First-principles data

| crystal | symmetry | theory | formation energy of a 5 nm particle, from slabs that a learned potential relaxed and DFT didn't [eV per atom] |
|---|---|---|---|
| tantalum dioxyfluoride | #123 | r2SCAN, with faces that a learned potential relaxed and DFT didn't | -3.155 |